DFT results

crystal; symmetry; theory; formation energy per atom [eV/atom]; experiment
HfRh2Sb2Zr; P-4m2; r²SCAN; -1.10; -
NiZr(BO3)2; R-3; r²SCAN; -2.63; -
Ca3In4La; R-3m; r²SCAN; -0.60; -
As2Ca3F4Hf; P-3m1; r²SCAN; -3.06; -
AlBaP3Sr2; Cmce; r²SCAN+rVV10; -1.24; -
IrLi2Sb; F-43m; r²SCAN+rVV10; -0.46; -
O29Sc6Si10; C2; r²SCAN; -3.30; -
Au2PtS4; Fmmm; r²SCAN+rVV10; -0.04; -
Ba5CsNb2O18Ta4; P-6m2; r²SCAN; -3.04; -
Ge2Si2TiW; F222; r²SCAN; -0.22; -
Nb4O8Tl3; P-6m2; r²SCAN; -2.12; -
Mo2O11V2; Imm2; r²SCAN+rVV10; -2.25; -
Ag2MgSb; I4/mmm; r²SCAN; -0.08; -
COs7V2; P63/mmc; r²SCAN; -0.18; -
B16CaCrDy3Mn3; Pm; r²SCAN; -0.62; -
GeSi5; P-3m1; r²SCAN+rVV10; 0.01; -
HgNbHS2; P-6m2; r²SCAN+rVV10; -0.78; -
CaAg7Al5; Imm2; r²SCAN+rVV10; -0.17; -
O6Pb2Zr; Pnnm; HSE06; -1.68; -
Nd2WO6; P212121; HSE06; -3.03; Nd2WO6 (C2/c): formation enthalpy = -2831 kJ/mol
Br2Sr; Pbca; r²SCAN; -2.42; Br2Sr (P4/n): formation enthalpy = -717.6 kJ/mol (298 K)
CsF2NbO2; Pc; r²SCAN; -3.12; -
MgNNa; Pnma; r²SCAN; -0.39; -
Al2O; Fm-3m; r²SCAN; 0.28; -